We ran r2SCAN on a sheet of BaBrI (remark: doubtful) and found that its valence band maximum below the vacuum level is 7.48 eV.
When PtNiSi₄ (platinum nickel silicide) in R3̄m, rhombohedral (at 2.5 GPa) is calculated with PBEsol, the volume is 14.4 Å³ per atom.
When a two-dimensional crystal of Mo₂SSe₃ (uniaxial strain εyy = +1%, y in-plane and ⊥ shortest lattice vector) is calculated with GFN1-xTB (tight binding), the strain energy is 0.741 meV atom⁻¹ and the 2D uniaxial stress σ (positive in tension) is 0.727 N/m.
When La₂SiGeO₇ in Cm, monoclinic is calculated with HSEsol, the calculated min. direct gap is 5.971 eV.